Computed values

MgAl2O4 spinel in Fd-3m, point defect Sr(Mg) by DD-RSH-CAM => distance from the Sr atom to its nearest neighbour, O (charge +2) 2.22 Å, displacement of the Sr atom from the lattice site (charge +2) 0.39 Å, distance from the Sr atom to its nearest neighbour, O (charge +1) 2.18 Å, displacement of the Sr atom from the lattice site (charge +1) 0.08 Å, distance from the Sr atom to its nearest neighbour, O (charge 0) 2.17 Å, displacement of the Sr atom from the lattice site (charge 0) 0.01 Å